| Crystal | Space group | Functional | Result |
|---|---|---|---|
| Fe2GeO5 | P-1, triclinic | r2SCAN+U | mean free path at which the normalized cumulative κ_ph reaches 0.5 at 300 K in r²SCAN+U BTE calculations 77.3 nm; four-phonon contribution to the total scattering rate of heat-carrying phonons at 300 K (BTE, r2SCAN+U) 3.8 % |
| YMoO3 | Pnma | r2SCAN+U | mean free path at which the normalized cumulative κ_ph reaches 0.5 at 300 K in r²SCAN+U BTE calculations 2.1 nm; four-phonon contribution to the total scattering rate of heat-carrying phonons at 300 K (BTE, r2SCAN+U) 24.5 %; κ_L/κ_L,bulk for 50 nm grains at 300 K (r2SCAN+U) 87.3 % |